Simulation summary

O monovacancy next to 2 La substituted for 2 Hf near the interface of amorphous SiO2 capped with amorphous HfO2, 1.2 Å into the a-HfO2 from interface 1; TASK (remark: one site in one model; the glass itself may hold the carrier; the same calculation in HSE06 missed its lab check); transition level above valence band of amorphous HfO2 (-1/-2) 5.28 eV
oxygen vacancy near the a-HfO2/a-Al2O3 interface, interface 1, depth 5.5 Å into a-HfO2, 3 hafnium neighbors; HSE06 (remark: one site in one model; not converged with the cell's size; a lower structure may be missing; this method missed its lab check); transition level above valence band of amorphous HfO2 (+2/0) 4.40 eV; transition level below conduction band of amorphous HfO2 (+2/0) 1.15 eV; transition level above valence band of amorphous Al2O3 (+2/0) 4.58 eV; transition level below conduction band of amorphous Al2O3 (+2/0) 0.86 eV